* BaS$_2$C$_2$N$_2$ [Pnnm]: DFT (PBEsol) theoretical band gap 3.31 eV
* Cs2InF5 [Cmmm]: hybrid DFT (HSE06) theoretical band gap 6.98 eV